First-principles data

r²SCAN gives 21R-SiC [No. 160] (absolute temperature 600 K) a lattice thermal conductivity (k_L) of 140 W m⁻¹ K⁻¹, a κ_L (isotopically pure) of 140 W m⁻¹ K⁻¹, a polycrystalline lattice thermal conductivity (100 nm grain size) of 60 W m⁻¹ K⁻¹, a phonon thermal diffusivity of 41 mm²/s, a constant-volume heat capacity of 3.33 MJ/(m³ K) and a heat-capacity-weighted phonon–phonon linewidth in per cent of frequency of 0.38. r²SCAN+rVV10 predicts that BaP3 [No. 12] (absolute temperature 600 K) has a lattice thermal conductivity κ_L in the a direction of 1.4 W m⁻¹ K⁻¹, a lattice thermal conductivity along [010] of 1.3 W m⁻¹ K⁻¹ and a lattice thermal conductivity along [001] of 1.7 W m⁻¹ K⁻¹. r²SCAN gives Ti2CaSrGe2O10 [No. 4] (absolute temperature 600 K) a lattice thermal conductivity κ_L in the a direction of 2.2 W m⁻¹ K⁻¹, a lattice thermal conductivity along [010] of 2.1 W m⁻¹ K⁻¹ and a lattice thermal conductivity along [001] of 2.1 W m⁻¹ K⁻¹. r²SCAN gives chalcopyrite AlCuS2 (absolute temperature 600 K) a lattice thermal conductivity κ_L in the a direction of 3.0 W m⁻¹ K⁻¹, a lattice thermal conductivity along [010] of 3.0 W m⁻¹ K⁻¹ and a lattice thermal conductivity along [001] of 3.0 W m⁻¹ K⁻¹. r²SCAN+rVV10 gives IO2F [P212121] (at 300 K) a lattice thermal conductivity κ_L in the a direction of 1.5 W m⁻¹ K⁻¹, a lattice thermal conductivity along [010] of 2.3 W m⁻¹ K⁻¹ and a lattice thermal conductivity along [001] of 2.1 W m⁻¹ K⁻¹. r²SCAN gives RuK2Cs2O4 [No. 12] (absolute temperature 300 K) a lattice thermal conductivity κ_L in the a direction of 1.1 W m⁻¹ K⁻¹, a lattice thermal conductivity along [010] of 1.5 W m⁻¹ K⁻¹ and a lattice thermal conductivity along [001] of 1.1 W m⁻¹ K⁻¹. r²SCAN predicts that BeZnSe2 [No. 31] (absolute temperature 300 K) has a lattice thermal conductivity κ_L in the a direction of 21 W m⁻¹ K⁻¹, a lattice thermal conductivity along [010] of 15 W m⁻¹ K⁻¹ and a lattice thermal conductivity along [001] of 17 W m⁻¹ K⁻¹. r²SCAN gives CaBaO2 [No. 62] (absolute temperature 300 K) a lattice thermal conductivity (k_L) of 3.7 W m⁻¹ K⁻¹, a κ_L (isotopically pure) of 3.7 W m⁻¹ K⁻¹, a polycrystalline lattice thermal conductivity (100 nm grain size) of 2.7 W m⁻¹ K⁻¹, a phonon thermal diffusivity of 1.8 mm²/s, a constant-volume heat capacity of 2.08 MJ/(m³ K) and a heat-capacity-weighted phonon–phonon linewidth in per cent of frequency of 2.8. r²SCAN gives Ca2B2O5 [No. 14] (absolute temperature 300 K) a lattice thermal conductivity κ_L in the a direction of 4.6 W m⁻¹ K⁻¹, a lattice thermal conductivity along [010] of 3.2 W m⁻¹ K⁻¹ and a lattice thermal conductivity along [001] of 3.5 W m⁻¹ K⁻¹. r²SCAN gives Ba3ScIrO6 [R-3c] (at 600 K) a lattice thermal conductivity (k_L) of 3.2 W m⁻¹ K⁻¹, a κ_L (isotopically pure) of 3.2 W m⁻¹ K⁻¹, a polycrystalline lattice thermal conductivity (100 nm grain size) of 2.6 W m⁻¹ K⁻¹, a phonon thermal diffusivity of 1.3 mm²/s, a constant-volume heat capacity of 2.55 MJ/(m³ K) and a heat-capacity-weighted phonon–phonon linewidth in per cent of frequency of 3.4. r²SCAN gives BaVTeO6 [P-31c] (at 600 K) a lattice thermal conductivity κ_L in the a direction of 2.5 W m⁻¹ K⁻¹, a lattice thermal conductivity along [010] of 2.5 W m⁻¹ K⁻¹ and a lattice thermal conductivity along [001] of 1.4 W m⁻¹ K⁻¹. r²SCAN gives InSbS4 [No. 74] (absolute temperature 600 K) a lattice thermal conductivity κ_L in the a direction of 2.8 W m⁻¹ K⁻¹, a lattice thermal conductivity along [010] of 2.3 W m⁻¹ K⁻¹ and a lattice thermal conductivity along [001] of 2.1 W m⁻¹ K⁻¹.